First-principles data

* C (carbon), substitutional germanium in a sheet, 1 in 32: DFT (r2SCAN) theoretical maximum gap around the Fermi energy 0.460 eV, theoretical ε(lowest unoccupied) − ε(highest occupied) 0.460 eV
* ordered ZnS0.5Se0.5 (space group P-4m2), neutral sulfur-on-selenium antisite defect, 32-atom cell: GLLB-SC theoretical maximum gap around the Fermi energy 2.851 eV, theoretical ε(lowest unoccupied) − ε(highest occupied) 2.851 eV
* Al2AsP (space group P3m1), neutral Al vacancy (next to 3 As and 1 P), 32-atom cell: DFT-PBE theoretical maximum gap around the Fermi energy 1.168 eV, theoretical ε(lowest unoccupied) − ε(highest occupied) 0.000 eV
* ordered Sn0.75Si0.25O2 (space group C2/m), neutral missing tin atom (site 1 of 2), 36-atom cell: DFT-PBE theoretical maximum gap around the Fermi energy 0.877 eV, theoretical ε(lowest unoccupied) − ε(highest occupied) 0.044 eV